Computed values

crystal, case, functional, remark, result
clean Mo(110) surface, "MoF6 adsorbed on a full inhibitor layer of bis(dimethylamino)dimethylsilane (bound by SiMe2(NMe2)2 → SiC6H17N2* + ½ H2; 2.0 per nm²), supercell area of 1.54 nm²", r2SCAN+rVV10, "the adsorbed precursor is ionized, so this holds only at about one per cell", "shortest distance from the molecule's F to an inhibitor's H 2.13 Å; z(Mo, precursor) − z(top heavy atom, undisturbed layer) 0.8 Å; net QTAIM (Bader) charge of the adsorbed species -1.09 e"
clean W(110) surface, "WF6 adsorbed on a full inhibitor layer of acetic acid (bound by AcOH → C2H3O2* + ½ H2; 7.4 per nm²), supercell area of 1.48 nm²", r2SCAN+rVV10, "the adsorbed precursor is ionized, so this holds only at about one per cell", "shortest distance from the molecule's F to an inhibitor's H 2.25 Å; z(W, precursor) − z(top heavy atom, undisturbed layer) 3.4 Å; net QTAIM (Bader) charge of the adsorbed species -0.58 e"